Sn3CGe2 (space group P-4m2), uniaxially strained by +1.5% along [001]
functional: GGA-PBEsol
theoretical band gap: 0.00 eV

SrRh6Sn3P (space group P-6m2)
functional: GGA-PBEsol
theoretical band gap: 0.00 eV